DFT results

According to DFT-PBEsol, monoclinic Pt2Au3Ag2 (C2/m) has a softest optical mode frequency at q = 0 (negative if unstable) of 57.33 cm^-1. At the DFT-PBEsol level, V2WRh (P4/mmm) shows a softest optical mode frequency at q = 0 (negative if unstable) of 134.3 cm^-1. At the MACE-MPA-0 (machine-learned potential) level, monoclinic CrCo5 (Cm) shows a softest optical mode frequency at q = 0 (negative if unstable) of 137.8 cm^-1. At the PET-OMat-S (machine-learned potential) level, rhombohedral IrPt3Ni3 (R-3) shows a softest optical mode frequency at q = 0 (negative if unstable) of 92.33 cm^-1. According to DFT-PBEsol, rhombohedral Bi2AsSe (R-3m) has a softest optical mode frequency at q = 0 (negative if unstable) of 48.00 cm^-1. According to PET-MAD-S 1.6 (machine-learned potential), monoclinic Sr4Ca3Au2 (C2/m) has a softest optical mode frequency at q = 0 (negative if unstable) of 36.09 cm^-1. At the DFT-PBEsol level, MgCd2Zn2S5 (Cm) shows a softest optical mode frequency at q = 0 (negative if unstable) of 49.73 cm^-1. At the PET-OMat-S (machine-learned potential) level, hexagonal La3FeAl3Si2 (P-62m) shows a softest optical mode frequency at q = 0 (negative if unstable) of 99.00 cm^-1. At the DFT-PBEsol level, monoclinic Ti2V2C3 (C2/m) shows a softest optical mode frequency at q = 0 (negative if unstable) of 230.2 cm^-1. At the DFT-PBEsol level, tetragonal Ca5Mg4Y (P4/mmm) shows a softest optical mode frequency at q = 0 (negative if unstable) of 49.87 cm^-1. At the DFT-PBEsol level, trigonal PdCuSn2 (P-3m1) shows a softest optical mode frequency at q = 0 (negative if unstable) of 120.0 cm^-1. At the PET-OMat-S (machine-learned potential) level, monoclinic La4AuBr5 (C2/m) shows a softest optical mode frequency at q = 0 (negative if unstable) of 34.46 cm^-1. At the DFT-PBEsol level, tetragonal Sc4RuPd3 (P4/mmm) shows a softest optical mode frequency at q = 0 (negative if unstable) of 65.01 cm^-1. According to MACE-MPA-0 (machine-learned potential), cubic TiVWMn (F-43m) has a softest optical mode frequency at q = 0 (negative if unstable) of 155.6 cm^-1. At the PET-OMat-S (machine-learned potential) level, tetragonal MnNbO4 (I-4m2) (remark: doubtful: it relaxed to a cell whose proportions differ from the given one's by over 8%) shows a softest optical mode frequency at q = 0 (negative if unstable) of 105.1 cm^-1. According to DFT-PBEsol, tetragonal BaMnFeAs2 (I-4m2) (remark: doubtful) has a softest optical mode frequency at q = 0 (negative if unstable) of 89.68 cm^-1. At the DFT-PBEsol level, monoclinic Zr2NiGe2 (C2/m) shows a softest optical mode frequency at q = 0 (negative if unstable) of 98.50 cm^-1. According to DFT-PBEsol, trigonal SrAg2S2 (P-3m1) has a softest optical mode frequency at q = 0 (negative if unstable) of 63.88 cm^-1. According to MACE-MPA-0 (machine-learned potential), cubic MgRuNiGa (F-43m) has a softest optical mode frequency at q = 0 (negative if unstable) of 164.1 cm^-1. At the PET-MAD-S 1.6 (machine-learned potential) level, orthorhombic Cd3Zn2SeTe4 (Imm2) shows a softest optical mode frequency at q = 0 (negative if unstable) of 30.41 cm^-1. According to MACE-MPA-0 (machine-learned potential), tetragonal SrCrNiP2 (I-4m2) has a softest optical mode frequency at q = 0 (negative if unstable) of 100.2 cm^-1. At the DFT-PBEsol level, tetragonal VPd7 (I4/mmm) shows a softest optical mode frequency at q = 0 (negative if unstable) of 110.1 cm^-1. At the PET-OMat-S (machine-learned potential) level, BeAg2SnSe4 (I-4) shows a softest optical mode frequency at q = 0 (negative if unstable) of 31.02 cm^-1. According to DFT-PBEsol, tetragonal Sc4SiTe3 (I4/mmm) has a softest optical mode frequency at q = 0 (negative if unstable) of 50.32 cm^-1. At the DFT-PBEsol level, PdNiSn4 (P21/c) shows a softest optical mode frequency at q = 0 (negative if unstable) of 29.77 cm^-1. According to DFT-PBEsol, Sc3Pd2In3 (P-62m) has a softest optical mode frequency at q = 0 (negative if unstable) of 75.35 cm^-1. At the DFT-PBEsol level, trigonal Ca2Ni3CuSi2 (P3m1) shows a softest optical mode frequency at q = 0 (negative if unstable) of 58.16 cm^-1. At the DFT-PBEsol level, orthorhombic Sr3Pd2As3 (Cmcm) shows a softest optical mode frequency at q = 0 (negative if unstable) of 45.20 cm^-1. According to PET-OMat-S (machine-learned potential), hexagonal ScCo6Ge4Si2 (P6/mmm) has a softest optical mode frequency at q = 0 (negative if unstable) of -67.33 cm^-1. At the MACE-MPA-0 (machine-learned potential) level, tetragonal FeCoNi (P4/mmm) shows a softest optical mode frequency at q = 0 (negative if unstable) of 100.2 cm^-1. According to PET-OMat-S (machine-learned potential), rhombohedral BaMg2Zn2Ge2 (R-3m) has a softest optical mode frequency at q = 0 (negative if unstable) of 54.00 cm^-1. At the PET-OMat-S (machine-learned potential) level, Y4Ga2N (I4/mmm) shows a softest optical mode frequency at q = 0 (negative if unstable) of 85.82 cm^-1.